formula & system & functional & remark & result \\
\hline
gaseous WF3(NH2) & name: amidotrifluorotungsten & ωB97M-V//ωB97X-D3(BJ) & - & lowest-energy spin multiplicity 1 \\
gaseous SnMeBr & name: bromo(methyl)tin & ωB97M-V//ωB97X-D3(BJ) & - & lowest-energy spin multiplicity 1 \\
gaseous MoCp2F & name: bis(cyclopentadienyl)fluoromolybdenum & ωB97M-V//ωB97X-D3(BJ) & - & lowest-energy spin multiplicity 2 \\
gaseous Ta(NtBu)(NEt2)2⁻ & anion of: (tert-butylimido)bis(diethylamido)tantalum & ωB97M-V//ωB97X-D3(BJ) & - & lowest-energy spin multiplicity 1 \\
gaseous RuF2(OH)⁺ & cation of: difluoro(hydroxo)ruthenium & ωB97M-V//ωB97X-D3(BJ) & - & lowest-energy spin multiplicity 3 \\
gaseous WClBr2 & name: dibromochlorotungsten & ωB97M-V//ωB97X-D3(BJ) & - & lowest-energy spin multiplicity 4 \\
gaseous CrBr3⁻ & anion of: chromium tribromide & ωB97M-V//ωB97X-D3(BJ) & - & lowest-energy spin multiplicity 5 \\
gaseous ScI2⁺ & cation of: scandium diiodide & ωB97M-V//ωB97X-D3(BJ) & - & lowest-energy spin multiplicity 1 \\
gaseous Ru(CO)(PH3)⁺ & cation of: carbonyl(phosphine)ruthenium & ωB97M-V//ωB97X-D3(BJ) & - & lowest-energy spin multiplicity 2 \\
gaseous InH(OtBu)⁻ & anion of: (tert-butoxo)hydridoindium & ωB97M-V//ωB97X-D3(BJ) & - & lowest-energy spin multiplicity 1 \\
gaseous LuI & name: lutetium monoiodide & ωB97M-V//ωB97X-D3(BJ) & - & lowest-energy spin multiplicity 1 \\
gaseous Al(nPr)Cl⁻ & anion of: chloro(propyl)aluminium & ωB97M-V//ωB97X-D3(BJ) & - & lowest-energy spin multiplicity 1 \\
gaseous GeFCl & name: chlorofluorogermylene & ωB97M-V//ωB97X-D3(BJ) & - & lowest-energy spin multiplicity 1 \\
gaseous ReCl4⁺ & cation of: rhenium tetrachloride & ωB97M-V//ωB97X-D3(BJ) & - & lowest-energy spin multiplicity 3 \\
gaseous InMe(Me-amd)⁺ & cation of: (N,N'-dimethylacetamidinato)(methyl)indium & ωB97M-V//ωB97X-D3(BJ) & - & lowest-energy spin multiplicity 1 \\
gaseous ZrOCl⁻ & anion of: chlorooxozirconium & ωB97M-V//ωB97X-D3(BJ) & spin-contaminated & lowest-energy spin multiplicity 1 \\
gaseous WH2Cl⁺ & cation of: chlorodihydridotungsten & ωB97M-V//ωB97X-D3(BJ) & - & lowest-energy spin multiplicity 3 \\
gaseous ReCl⁻ & anion of: rhenium monochloride & ωB97M-V//ωB97X-D3(BJ) & - & lowest-energy spin multiplicity 6 \\
gaseous MnMe(CO)3⁺ & cation of: tricarbonyl(methyl)manganese & ωB97M-V//ωB97X-D3(BJ) & a ground state's spin is unsure & lowest-energy spin multiplicity 6 \\
gaseous IrCp(CO)(N2) & - & ωB97M-V//PBE0-D3(BJ) & - & spin multiplicity 2S+1 of the electronic ground state 1 \\
gaseous Ru(NH2)⁻ & anion of: amidoruthenium & ωB97M-V//ωB97X-D3(BJ) & a ground state's spin is unsure; spin-contaminated & lowest-energy spin multiplicity 3 \\
gaseous Ru(cyclo[C(CH2CH2)CHCHCHCHCH])(chd) & chd: 1,3-cyclohexadiene & ωB97M-V//ωB97X-D3(BJ) & - & 2S+1 (ground state) 2 \\
gaseous PtCp2 & - & ωB97M-V//PBE0-D3(BJ) & - & spin multiplicity 2S+1 of the electronic ground state 1 \\
gaseous Mo(NtBu)2(OH)⁺ & cation of: bis(tert-butylimido)(hydroxo)molybdenum & ωB97M-V//ωB97X-D3(BJ) & - & lowest-energy spin multiplicity 1 \\
gaseous Ga(iPrCp) & - & ωB97M-V//PBE0-D3(BJ) & - & spin multiplicity 2S+1 of the electronic ground state 1 \\
gaseous ZrHF2⁻ & anion of: difluorohydridozirconium & ωB97M-V//ωB97X-D3(BJ) & - & lowest-energy spin multiplicity 1 \\
gaseous FeCp(SiH3)(CO)⁺ & rearranged, cation of: carbonyl(cyclopentadienyl)(silyl)iron & ωB97M-V//ωB97X-D3(BJ) & a ground state's spin is unsure & lowest-energy spin multiplicity 2 \\
gaseous Ir(cyclo[C(CH2CH2)CHCHCHCH])(chd) & chd: 1,3-cyclohexadiene & ωB97M-V//ωB97X-D3(BJ) & - & 2S+1 (ground state) 2 \\
gaseous ZrClI⁺ & cation of: chloroiodozirconium & ωB97M-V//ωB97X-D3(BJ) & - & lowest-energy spin multiplicity 2 \\
gaseous Ni(dmamp)2 & dmamp: 1-dimethylamino-2-methyl-2-propoxo & ωB97M-V//PBE0-D3(BJ) & a ground state's spin is unsure & spin multiplicity 2S+1 of the electronic ground state 1 \\
gaseous RuBr2(CO)2⁻ & anion of: dibromodicarbonylruthenium & ωB97M-V//ωB97X-D3(BJ) & - & lowest-energy spin multiplicity 2 \\
gaseous MoO(OMe)⁺ & cation of: methoxooxomolybdenum & ωB97M-V//ωB97X-D3(BJ) & - & lowest-energy spin multiplicity 3 \\